compound & system & functional & remark & result \\
\hline
surface reaction CH3C_ads → CH3_ads + C_ads on Si-terminated MoSi2(112) in the tetragonal phase & - & harmonic transition-state theory on RPBE//rev-vdW-DF2 & - & log10 of the forward rate constant in s⁻¹ (200 °C) -11.0; log10 of the forward rate constant in s⁻¹ (300 °C) -6.7; log10 of the forward rate constant in s⁻¹ (400 °C) -3.6 \\
Si(111):F with one F per top Si & etch step (*Si)3Si• + XeF2(g) → (*Si)3SiF + XeF(g) (the dangling bond taking F from XeF2), 1.15 nm² cell & RPBE//r²SCAN+rVV10 & r2SCAN+rVV10 missed its lab check on barriers; no saddle was found; semilocal DFT tends to lower or remove radicals' barriers; the barrier from the intact adsorbed state is unknown & overall barrier (largest rise from any state to a later one, desorption included) 0.00 eV \\